At the LAK on r2SCAN geometries level, InSb (F-43m) with Ge on 1.56% of the Sb sites (2.3×10²⁰ cm⁻³) (periodic array of neutral dopants, at the undoped r2SCAN+rVV10 lattice, no spin-orbit coupling) (remark: not checked against measurements) shows a Fermi energy below the valence band edge for jellium doping of the pure host to the same hole density of 0.126 eV. According to DFT-r2SCAN, In-site-doped InAs (F-43m) with 5.6×10²⁰ Mn atoms per cm³ (3.12% of that sublattice) (periodic doping, neutral charge state, lattice vectors held at pristine r2SCAN+rVV10 values, SOC off) (remark: not checked against measurements) has a VBM position above E_F of 0.121 eV and a conduction band edge energy measured from the Fermi level of 0.294 eV. At the TASK on r2SCAN geometries level, Zn-site-doped ZnSe (F-43m) with 6.9×10²⁰ Li atoms per cm³ (3.12% of that sublattice) (neutral dopants arranged periodically, fixed undoped r2SCAN cell, without spin-orbit interaction) (remark: not checked against measurements) shows a Fermi energy below the valence band edge for jellium doping of the pure host to the same hole density of 0.145 eV. At the TASK on r2SCAN geometries level, BP:C (F-43m, [C] = 1.3×10²¹ cm⁻³, 3.12% of the P sublattice) (neutral dopants arranged periodically, fixed undoped r2SCAN cell, without spin-orbit interaction) (remark: not checked against measurements) shows a Fermi energy below the valence band edge for jellium doping of the pure host to the same hole density of 0.404 eV. According to TASK on r2SCAN geometries, In-site-doped InAs (F-43m) with 5.6×10²⁰ Hg atoms per cm³ (3.12% of that sublattice) (periodic doping, neutral charge state, lattice vectors held at pristine r2SCAN+rVV10 values, SOC off) (remark: not checked against measurements) has a VBM position above E_F of 0.175 eV and a conduction band edge energy measured from the Fermi level of 0.747 eV. At the TASK on r2SCAN geometries level, Ga-site-doped GaP (F-43m) with 7.7×10²⁰ Be atoms per cm³ (3.12% of that sublattice) (neutral dopants arranged periodically, fixed undoped r2SCAN cell, without spin-orbit interaction) (remark: not checked against measurements) shows a VBM position above E_F of 0.225 eV and a conduction band edge energy measured from the Fermi level of 2.589 eV. At the TASK on r2SCAN geometries level, In-site-doped InSb (F-43m) with 2.3×10²⁰ Cd atoms per cm³ (1.56% of that sublattice) (periodic doping, neutral charge state, lattice vectors held at pristine r2SCAN+rVV10 values, SOC off) (remark: not checked against measurements) shows a Fermi energy below the valence band edge for jellium doping of the pure host to the same hole density of 0.134 eV. According to DFT-r2SCAN, ZnSe (F-43m) with P on 6.25% of the Se sites (1.4×10²¹ cm⁻³) (periodic array of neutral dopants, at the undoped r2SCAN lattice, no spin-orbit coupling) (remark: not checked against measurements) has a hole Fermi energy E_v − E_F of the undoped host at equal hole density in the rigid-band approximation of 0.225 eV and a DOS at the Fermi level in the rigid-band approximation (undoped host, same hole density) of 9.5e+21 per eV per cm³. At the HSE06 on r2SCAN geometries level, Al-site-doped AlAs (F-43m) with 6.8×10²⁰ Mg atoms per cm³ (3.12% of that sublattice) (neutral dopants arranged periodically, fixed undoped r2SCAN cell, without spin-orbit interaction) (remark: not checked against measurements) shows a Fermi energy below the valence band edge for jellium doping of the pure host to the same hole density of 0.153 eV. At the HSE06 on r2SCAN geometries level, Al-site-doped AlSb (F-43m) with 5.4×10²⁰ Be atoms per cm³ (3.12% of that sublattice) (periodic doping, neutral charge state, lattice vectors held at pristine r2SCAN+rVV10 values, SOC off) (remark: not checked against measurements) shows a hole Fermi energy E_v − E_F of the undoped host at equal hole density in the rigid-band approximation of 0.177 eV and a DOS at the Fermi level in the rigid-band approximation (undoped host, same hole density) of 4.6e+21 per eV per cm³. According to LAK on r2SCAN geometries, Cd-site-doped CdTe (F-43m) with 9.0×10²⁰ Na atoms per cm³ (6.25% of that sublattice) (periodic doping, neutral charge state, lattice vectors held at pristine r2SCAN+rVV10 values, SOC off) (remark: not checked against measurements) has a Fermi energy below the valence band edge for jellium doping of the pure host to the same hole density of 0.195 eV. According to r2SCAN on r2SCAN+rVV10 geometries, 2H-MoTe2 (space group P63/mmc) with Ta replacing 4.17% of the Mo atoms (5.4×10²⁰ cm⁻³) (layered bulk, neutral dopants in a periodic supercell, undoped r2SCAN+rVV10 lattice parameters, without SOC) (remark: not checked against measurements; the sampled k-points may miss some valleys) has a VBM position above E_F of 0.115 eV and a conduction band edge energy measured from the Fermi level of 0.976 eV. According to LAK on r2SCAN geometries, Zn-doped Si3Ge (P-4m2, 6.25% of Ge sites substituted, 7.5×10²⁰ cm⁻³) (non-SOC calculation, ordered alloy host at its undoped r2SCAN lattice constants, periodic neutral impurity array) (remark: not checked against measurements) has a hole Fermi energy E_v − E_F of the undoped host at equal hole density in the rigid-band approximation of 0.422 eV and a DOS at the Fermi level in the rigid-band approximation (undoped host, same hole density) of 6e+21 per eV per cm³. At the TASK on r2SCAN geometries level, GaSb (F-43m) with Cd on 3.12% of the Ga sites (5.5×10²⁰ cm⁻³) (periodic array of neutral dopants, at the undoped r2SCAN+rVV10 lattice, no spin-orbit coupling) (remark: not checked against measurements) shows a VBM position above E_F of 0.260 eV and a conduction band edge energy measured from the Fermi level of 1.125 eV. According to LAK on r2SCAN geometries, Cd-site-doped CdTe (F-43m) with 2.3×10²⁰ Na atoms per cm³ (1.56% of that sublattice) (periodic doping, neutral charge state, lattice vectors held at pristine r2SCAN+rVV10 values, SOC off) (remark: not checked against measurements) has a hole Fermi energy E_v − E_F of the undoped host at equal hole density in the rigid-band approximation of 0.080 eV and a DOS at the Fermi level in the rigid-band approximation (undoped host, same hole density) of 4.3e+21 per eV per cm³. According to HSE06 on r2SCAN geometries, Cd-site-doped CdTe (F-43m) with 4.5×10²⁰ Li atoms per cm³ (3.12% of that sublattice) (periodic doping, neutral charge state, lattice vectors held at pristine r2SCAN+rVV10 values, SOC off) (remark: not checked against measurements) has a Fermi energy below the valence band edge for jellium doping of the pure host to the same hole density of 0.133 eV. At the HSE06 on r2SCAN geometries level, ZnSe:Li (F-43m, [Li] = 1.4×10²¹ cm⁻³, 6.25% of the Zn sublattice) (neutral dopants arranged periodically, fixed undoped r2SCAN cell, without spin-orbit interaction) (remark: not checked against measurements) shows a VBM position above E_F of 0.221 eV and a conduction band edge energy measured from the Fermi level of 2.705 eV. At the HSE06 on r2SCAN geometries level, GaP:Mg (F-43m, [Mg] = 1.5×10²¹ cm⁻³, 6.25% of the Ga sublattice) (neutral dopants arranged periodically, fixed undoped r2SCAN cell, without spin-orbit interaction) (remark: not checked against measurements) shows a Fermi energy below the valence band edge for jellium doping of the pure host to the same hole density of 0.346 eV. At the DFT-r2SCAN level, Zn-doped InAlP2 (P-4m2, 3.12% of Al sites substituted, 3.4×10²⁰ cm⁻³) (non-SOC calculation, ordered alloy host at its undoped r2SCAN lattice constants, periodic neutral impurity array) (remark: not checked against measurements) shows a hole Fermi energy E_v − E_F of the undoped host at equal hole density in the rigid-band approximation of 0.151 eV and a DOS at the Fermi level in the rigid-band approximation (undoped host, same hole density) of 4.2e+21 per eV per cm³. At the HSE06 on r2SCAN geometries level, As-site-doped BAs (F-43m) with 5.7×10²⁰ Si atoms per cm³ (1.56% of that sublattice) (neutral dopants arranged periodically, fixed undoped r2SCAN cell, without spin-orbit interaction) (remark: not checked against measurements) shows a Fermi energy below the valence band edge for jellium doping of the pure host to the same hole density of 0.253 eV. According to DFT-r2SCAN, BAs:Mg (F-43m, [Mg] = 2.3×10²¹ cm⁻³, 6.25% of the B sublattice) (neutral dopants arranged periodically, fixed undoped r2SCAN cell, without spin-orbit interaction) (remark: not checked against measurements; the Fermi level is uncertain) has a VBM position above E_F of 0.474 eV and a conduction band edge energy measured from the Fermi level of 1.587 eV. According to HSE06 on r2SCAN geometries, InAs:Sn (F-43m, [Sn] = 1.1×10²¹ cm⁻³, 6.25% of the As sublattice) (periodic doping, neutral charge state, lattice vectors held at pristine r2SCAN+rVV10 values, SOC off) (remark: not checked against measurements) has a Fermi energy below the valence band edge for jellium doping of the pure host to the same hole density of 0.299 eV. According to LAK on r2SCAN geometries, Mg-doped InAlP2 (P-4m2, 6.25% of In sites substituted, 6.8×10²⁰ cm⁻³) (non-SOC calculation, ordered alloy host at its undoped r2SCAN lattice constants, periodic neutral impurity array) (remark: not checked against measurements) has a VBM position above E_F of 0.187 eV and a conduction band edge energy measured from the Fermi level of 2.526 eV. At the TASK on r2SCAN geometries level, Te-site-doped ZnTe (F-43m) with 5.6×10²⁰ N atoms per cm³ (3.12% of that sublattice) (periodic doping, neutral charge state, lattice vectors held at pristine r2SCAN+rVV10 values, SOC off) (remark: not checked against measurements) shows a VBM position above E_F of 0.143 eV and a conduction band edge energy measured from the Fermi level of 2.234 eV.